Simulation summary

NaLa2TaO6 in P21/c by PBEsol -> lowest Γ-point phonon frequency excluding acoustic modes (imaginary reported as negative) 58.74 1/cm